First-principles data

With r2SCAN+rVV10, we obtain for the reaction Si-O + NH3 → Si-NH2 + H-O of one molecule with one Si-O bond in low-k organosilicate glass (SiCOH) with a 2:3 CH3:Si ratio (Si₂₇C₁₈O₄₅H₅₄ supercell) (at one 1.63 Å bond picked for a low transition state, with the attacked Si bonded to 4 O, and the leaving O to 2 Si at an angle of 126° to the bond, in the product) (remark: the glass is a bond-switching model) a Bader charge on the attacked Si atom of 3.23 e, a QTAIM charge of the leaving O atom of -1.48 e, a Bader charge of the nitrogen from the molecule of -1.62 e and a Bader charge q(H) of the transferred atom of 0.64 e.
Calculations on the reaction Si-C + H2S → Si-SH + H-C of one molecule with one Si-C bond in a-SiCN:H (39 at.% H, Si₃₆N₂₂C₂₈H₅₄) (at one 1.84 Å bond picked as typical, with the attacked Si bonded to 2 N and 2 C, and the leaving C to 2 H and 2 Si at angles of 106°, 113° and 114° to the bond, with the molecule beside it, before it reacts) with r2SCAN+rVV10 (remark: the glass is a bond-switching model) yield a Bader charge on the attacked Si atom of 2.88 e, a QTAIM charge of the leaving C atom of -1.46 e, a Bader charge of the sulfur from the molecule of -0.02 e and a Bader charge q(H) of the transferred atom of 0.02 e.
With r2SCAN+rVV10, we obtain for the reaction Si-OH + H2 → Si-H + H2O of one molecule with one Si-OH bond in amorphous SiO2 with one OH group to six Si (modelled as Si36O75H6) (at one 1.62 Å bond picked for a low transition state, with the attacked Si bonded to 4 O, and the leaving O to 1 H and 1 Si at an angle of 114° to the bond, at the transition state) (remark: the glass is a bond-switching model; the highest of 2 saddles) a Bader charge on the attacked Si atom of 3.20 e, a QTAIM charge of the leaving O atom of -1.40 e, a partial charge (Bader) on the attacking H of the molecule of -0.57 e and a Bader charge q(H) of the transferred atom of 0.52 e.
Calculations on the reaction Si-C + NH3 → Si-NH2 + H-C of one molecule with one Si-C bond in amorphous hydrogenated silicon carbide (a-SiC:H) containing 42 at.% hydrogen (Si₄₀C₄₄H₆₀ model) (at one 1.91 Å bond picked as typical, with the attacked Si bonded to 4 C, and the leaving C to 1 H and 3 Si at angles of 107°, 111° and 115° to the bond, at the transition state) with r2SCAN+rVV10 (remark: the glass is a bond-switching model) yield a Bader charge on the attacked Si atom of 2.71 e, a QTAIM charge of the leaving C atom of -1.89 e, a Bader charge of the nitrogen from the molecule of -1.49 e and a Bader charge q(H) of the transferred atom of 0.41 e.
Calculations on the reaction Si-O + H2 → Si-H + H-O of one molecule with one Si-O bond in phosphorus-doped oxide (PSG) with 1 P per 8 Si (Si₃₂P₄O₇₄ cell) (at one 1.63 Å bond picked for a low product, with the attacked Si bonded to 4 O, and the leaving O to 2 Si at an angle of 156° to the bond, at the transition state) with r2SCAN+rVV10 (remark: the glass is a bond-switching model) yield a Bader charge on the attacked Si atom of 3.21 e, a QTAIM charge of the leaving O atom of -1.52 e, a partial charge (Bader) on the attacking H of the molecule of -0.54 e and a Bader charge q(H) of the transferred atom of 0.48 e.
Calculations on the reaction Si-O + NH3 → Si-NH2 + H-O of one molecule with one Si-O bond in amorphous SiO2 (at one 1.63 Å bond picked as typical, with the attacked Si bonded to 4 O, and the leaving O to 2 Si at an angle of 126° to the bond, in the product) with r2SCAN+rVV10 (remark: a learned potential made the glass) yield a Bader charge on the attacked Si atom of 3.23 e, a QTAIM charge of the leaving O atom of -1.50 e, a Bader charge of the nitrogen from the molecule of -1.64 e and a Bader charge q(H) of the transferred atom of 0.65 e.
With r2SCAN+rVV10, we obtain for the reaction Si-F + H2O → Si-OH + HF of one molecule with one Si-F bond in fluorosilicate glass (SiOF) with 7% F (modelled as Si36F8O68) (at one 1.58 Å bond picked for a low product, with the attacked Si bonded to 1 F and 3 O, and the leaving F to 1 Si, in the product) (remark: the glass is a bond-switching model) a Bader charge on the attacked Si atom of 3.26 e and a Bader charge of the oxygen from the molecule of -1.46 e.
With r2SCAN+rVV10, we obtain for the reaction Si-C + NH3 → Si-NH2 + H-C of one molecule with one Si-C bond in organosilicate glass (SiCOH) with 25% of its bridges as Si-CH₂-Si (Si₃₂C₁₆O₄₈H₃₂ model) (at one 1.87 Å bond picked as typical, with the attacked Si bonded to 2 O and 2 C, and the leaving C to 2 H and 2 Si at angles of 109°, 110° and 111° to the bond, before the molecule comes) (remark: the glass is a bond-switching model) a Bader charge on the attacked Si atom of 3.04 e and a QTAIM charge of the leaving C atom of -1.44 e.